When LaFeIrGe$_2$ in I$\bar{4}$m2, tetragonal is calculated with r²SCAN, the states at Fermi level with spin-orbit coupling is 0.46 per eV per atom.
We ran r²SCAN on YRhIrB$_2$ in I$\bar{4}$m2, tetragonal and found that its states at Fermi level with spin-orbit coupling is 0.25 per eV per atom and its cohesive energy with spin-orbit coupling is 6.39 eV/atom.